First-principles data

With MACE-MPA-0 (machine-learned potential), we obtain for BeZn4S3Se2 (space group R3m, No. 160) a Voigt–Reuss–Hill shear modulus of 30.32 GPa, a Young's modulus (Voigt–Reuss–Hill average) of 78.94 GPa, an elastic stiffness coefficient c11 of 109.9 GPa, an elastic stiffness coefficient c12 of 47.07 GPa, an elastic stiffness coefficient c13 of 36.80 GPa and an elastic stiffness coefficient c33 of 137.2 GPa. Calculations on Ru2NiGeSi2 (space group P4/mmm, No. 123) with SevenNet-l3i5 (machine-learned potential) yield a Voigt–Reuss–Hill shear modulus of 38.89 GPa, a Young's modulus (Voigt–Reuss–Hill average) of 109.9 GPa, an elastic stiffness coefficient c11 of 333.1 GPa, an elastic stiffness coefficient c12 of 208.8 GPa, an elastic stiffness coefficient c13 of 188.1 GPa and an elastic stiffness coefficient c33 of 195.3 GPa. Calculations on NbCo2B4 (space group Immm, No. 71) with PET-OMat-S (machine-learned potential) yield a Voigt–Reuss–Hill shear modulus of 173.0 GPa, a Young's modulus (Voigt–Reuss–Hill average) of 431.7 GPa, a Poisson's ratio (Voigt–Reuss–Hill average) of 0.247, a longitudinal sound velocity vl (polycrystalline) of 8.556 km s⁻¹, an aggregate shear-wave velocity VS of 4.956 km s⁻¹ and a θD from the mean sound velocity of 800.8 K. With DFT (PBEsol), we obtain for BaW2O6 (space group P-31m) a Voigt–Reuss–Hill shear modulus of 21.89 GPa, a Young's modulus (Voigt–Reuss–Hill average) of 60.89 GPa, an elastic stiffness coefficient c11 of 188.1 GPa, an elastic stiffness coefficient c12 of 155.9 GPa, an elastic stiffness coefficient c13 of 53.37 GPa and an elastic stiffness coefficient c33 of 82.10 GPa. Calculations on TiTa4Re5 (space group P4/mmm, No. 123) with PET-OMat-S (machine-learned potential) yield a Voigt–Reuss–Hill shear modulus of 129.4 GPa, a Young's modulus (Voigt–Reuss–Hill average) of 333.6 GPa, an elastic stiffness coefficient c11 of 457.9 GPa, an elastic stiffness coefficient c12 of 167.6 GPa, an elastic stiffness coefficient c13 of 165.9 GPa and an elastic stiffness coefficient c33 of 458.9 GPa. Calculations on Sc5SeO4 (space group R-3m, No. 166) with MACE-MPA-0 (machine-learned potential) yield a Voigt–Reuss–Hill shear modulus of 90.22 GPa, a Young's modulus (Voigt–Reuss–Hill average) of 229.7 GPa, an elastic stiffness coefficient c11 of 311.7 GPa, an elastic stiffness coefficient c12 of 117.3 GPa, an elastic stiffness coefficient c13 of 106.0 GPa and an elastic stiffness coefficient c33 of 248.1 GPa. Calculations on WNi3 (space group Pmmn, No. 59) with EAM (force field) (remark: doubtful: it relaxed to a cell whose proportions differ from the given one's by over 8%) yield a Voigt–Reuss–Hill shear modulus of 63.98 GPa, a Young's modulus (Voigt–Reuss–Hill average) of 172.4 GPa, a Poisson's ratio (Voigt–Reuss–Hill average) of 0.347, a longitudinal sound velocity vl (polycrystalline) of 4.673 km s⁻¹, an aggregate shear-wave velocity VS of 2.259 km s⁻¹ and a θD from the mean sound velocity of 330.9 K. With PET-OMAD-S (machine-learned potential), we obtain for Pb2MgSn2S5 (space group R-3m, No. 166) a Voigt–Reuss–Hill shear modulus of 27.93 GPa, a Young's modulus (Voigt–Reuss–Hill average) of 72.37 GPa, an elastic stiffness coefficient c11 of 88.33 GPa, an elastic stiffness coefficient c12 of 35.57 GPa, an elastic stiffness coefficient c13 of 48.95 GPa and an elastic stiffness coefficient c33 of 89.16 GPa. Calculations on Cd2Hg2STe3 (space group P3m1) with Stillinger-Weber (force field) yield a Voigt–Reuss–Hill shear modulus of 19.05 GPa, a Young's modulus (Voigt–Reuss–Hill average) of 50.39 GPa, an elastic stiffness coefficient c11 of 75.13 GPa, an elastic stiffness coefficient c12 of 36.60 GPa, an elastic stiffness coefficient c13 of 31.34 GPa and an elastic stiffness coefficient c33 of 77.01 GPa. With PET-OMat-S (machine-learned potential), we obtain for TaW4 (space group I4/m, No. 87) a Voigt–Reuss–Hill shear modulus of 113.0 GPa, a Young's modulus (Voigt–Reuss–Hill average) of 298.0 GPa, an elastic stiffness coefficient c11 of 428.0 GPa, an elastic stiffness coefficient c12 of 206.5 GPa, an elastic stiffness coefficient c13 of 185.2 GPa and an elastic stiffness coefficient c33 of 453.1 GPa. Experiment gives Ta0.2W0.8 (alloy, Im-3m) a Young's modulus of 321 GPa (polycrystal, powder metallurgy, read from smoothed curve). Calculations on Ag5Zn2 (space group P-1, No. 2) with PET-OMat-S (machine-learned potential) yield a Voigt–Reuss–Hill shear modulus of 17.97 GPa, a Young's modulus (Voigt–Reuss–Hill average) of 50.47 GPa, a Poisson's ratio (Voigt–Reuss–Hill average) of 0.404, a longitudinal sound velocity vl (polycrystalline) of 3.452 km s⁻¹, an aggregate shear-wave velocity VS of 1.386 km s⁻¹ and a θD from the mean sound velocity of 181.8 K. With SevenNet-0 (machine-learned potential), we obtain for In2Ga5P5Sb2 (space group R3m, No. 160) a Voigt–Reuss–Hill shear modulus of 21.24 GPa, a Young's modulus (Voigt–Reuss–Hill average) of 56.23 GPa, an elastic stiffness coefficient c11 of 86.44 GPa, an elastic stiffness coefficient c12 of 39.56 GPa, an elastic stiffness coefficient c13 of 34.67 GPa and an elastic stiffness coefficient c33 of 88.35 GPa. Calculations on K2AuCuSe2 (space group C2/m, No. 12) (constrained to the Rb2AuCuSe2 lattice) with PET-OMAD-S+D3(BJ) (machine-learned potential) yield a Voigt–Reuss–Hill shear modulus of 7.87 GPa, a Young's modulus (Voigt–Reuss–Hill average) of 19.82 GPa, a Poisson's ratio (Voigt–Reuss–Hill average) of 0.259, a longitudinal sound velocity vl (polycrystalline) of 2.322 km s⁻¹, an aggregate shear-wave velocity VS of 1.324 km s⁻¹ and a θD from the mean sound velocity of 140.0 K. Calculations on Ti5Si (space group Cmmm, No. 65) with MACE-MPA-0 (machine-learned potential) yield a Voigt–Reuss–Hill shear modulus of 28.03 GPa, a Young's modulus (Voigt–Reuss–Hill average) of 78.21 GPa, a Poisson's ratio (Voigt–Reuss–Hill average) of 0.395, a longitudinal sound velocity vl (polycrystalline) of 5.928 km s⁻¹, an aggregate shear-wave velocity VS of 2.469 km s⁻¹ and a θD from the mean sound velocity of 329.3 K. Calculations on Au2TeBr6 (space group R-3, No. 148) with r²SCAN+D3(BJ) yield a Voigt–Reuss–Hill shear modulus of 4.91 GPa, a Young's modulus (Voigt–Reuss–Hill average) of 13.59 GPa, an elastic stiffness coefficient c11 of 30.83 GPa, an elastic stiffness coefficient c12 of 25.20 GPa and an elastic stiffness coefficient c13 of 11.08 GPa. With PET-OMat-S (machine-learned potential), we obtain for CaMgAg4Si2S8 (space group Amm2, No. 38) a Voigt–Reuss–Hill shear modulus of 15.60 GPa, a Young's modulus (Voigt–Reuss–Hill average) of 42.68 GPa, a Poisson's ratio (Voigt–Reuss–Hill average) of 0.368, a longitudinal sound velocity vl (polycrystalline) of 4.510 km s⁻¹, an aggregate shear-wave velocity VS of 2.063 km s⁻¹ and a θD from the mean sound velocity of 243.8 K. With DFT (PBEsol), we obtain for K2AlGaS4 (space group C2, No. 5) a Voigt–Reuss–Hill shear modulus of 6.65 GPa, a Young's modulus (Voigt–Reuss–Hill average) of 17.62 GPa, a Poisson's ratio (Voigt–Reuss–Hill average) of 0.325, a longitudinal sound velocity vl (polycrystalline) of 3.493 km s⁻¹ and an aggregate shear-wave velocity VS of 1.778 km s⁻¹. With PET-OMat-S (machine-learned potential), we obtain for MgGeBi2 (space group P4/mmm, No. 123) a Voigt–Reuss–Hill shear modulus of 7.11 GPa, a Young's modulus (Voigt–Reuss–Hill average) of 20.32 GPa, an elastic stiffness coefficient c11 of 52.90 GPa, an elastic stiffness coefficient c12 of 45.50 GPa, an elastic stiffness coefficient c13 of 42.17 GPa and an elastic stiffness coefficient c33 of 60.69 GPa. With PET-OMat-S (machine-learned potential), we obtain for Ag7Ga2 (space group P-3m1) a Voigt–Reuss–Hill shear modulus of 13.18 GPa, a Young's modulus (Voigt–Reuss–Hill average) of 37.49 GPa, an elastic stiffness coefficient c11 of 117.5 GPa, an elastic stiffness coefficient c12 of 71.26 GPa, an elastic stiffness coefficient c13 of 51.41 GPa and an elastic stiffness coefficient c33 of 134.4 GPa. Calculations on FeNi2 (space group P-3m1, No. 164) with MACE-MPA-0 (machine-learned potential) yield a Voigt–Reuss–Hill shear modulus of 84.49 GPa, a Young's modulus (Voigt–Reuss–Hill average) of 219.6 GPa, an elastic stiffness coefficient c11 of 308.1 GPa, an elastic stiffness coefficient c12 of 120.0 GPa, an elastic stiffness coefficient c13 of 108.3 GPa and an elastic stiffness coefficient c33 of 353.6 GPa. Calculations on FrKNaSb (space group P-3m1) with PET-MAD-S 1.6+D3(BJ) (machine-learned potential) yield a Voigt–Reuss–Hill shear modulus of 9.76 GPa, a Young's modulus (Voigt–Reuss–Hill average) of 22.75 GPa, an elastic stiffness coefficient c11 of 28.39 GPa, an elastic stiffness coefficient c12 of 7.28 GPa, an elastic stiffness coefficient c13 of 2.75 GPa and an elastic stiffness coefficient c33 of 21.55 GPa. With MACE-MPA-0 (machine-learned potential), we obtain for CoAu3Sn4 (space group P-3m1, No. 164) a Voigt–Reuss–Hill shear modulus of 23.91 GPa, a Young's modulus (Voigt–Reuss–Hill average) of 65.32 GPa, an elastic stiffness coefficient c11 of 109.5 GPa, an elastic stiffness coefficient c12 of 70.99 GPa, an elastic stiffness coefficient c13 of 61.35 GPa and an elastic stiffness coefficient c33 of 123.1 GPa. Calculations on CrAs2 (space group P-6m2, No. 187) with vdW-DF yield a Voigt–Reuss–Hill shear modulus of 39.42 GPa, a Young's modulus (Voigt–Reuss–Hill average) of 100.7 GPa, an elastic stiffness coefficient c11 of 109.1 GPa, an elastic stiffness coefficient c12 of 55.17 GPa, an elastic stiffness coefficient c13 of 36.74 GPa and an elastic stiffness coefficient c33 of 221.2 GPa. Calculations on FeCo2Al3 (space group I4/mmm) (I4/mmm order with 67% unlike pairs) with MACE-MPA-0 (machine-learned potential) yield a Voigt–Reuss–Hill shear modulus of 122.3 GPa, a Young's modulus (Voigt–Reuss–Hill average) of 300.6 GPa, a Γ-point frequency of the computational cell's topmost phonon branch of 378.9 cm-1, a total-energy difference E − E(ordered P4/mmm) of -3.309 meV per atom, a Poisson's ratio (Voigt–Reuss–Hill average) of 0.229 and a longitudinal sound velocity vl (polycrystalline) of 7.559 km s⁻¹.